DFT results

1. SnHgS2 (R-3m): HSE06 (remark: doubtful: it relaxed to a cell whose proportions differ from the given one's by over 8%) calculated band gap 0.53 eV
2. VNi (P2_1/m, No. 11), uniaxial strain ε = +0.8% along [010]: HSE06 V/N 11.6 Å³/atom